Simulation summary

r2SCAN run on In₃SbS₆(010) surface (No. 11), 7.7 Å thick layer finished: ionization potential = 6.5 eV
r2SCAN run on potassium hexabromoosmate(IV) (No. 225), neutral V_{Br}, supercell size: 36 atoms finished: spin polarisation near the Fermi level = -85.20 %, net spin moment of the cell = 7 μB, largest spin moment on one atom = 1.405 μB
r2SCAN run on ordered Ge₀.₅Si₅.₅C (No. 160), O_{C} (site 1 of 2), on 1 of 6 sublattice sites finished: density of states within about 0.4 eV of the Fermi level = 0.151 states/eV per atom
HSE06 run on Sr₂Zn₄GaSn₃ (No. 115), Sb_{Sn} (4-fold site), on 1 of 12 sublattice sites finished: density of states within about 0.4 eV of the Fermi level = 0.195 states/eV per atom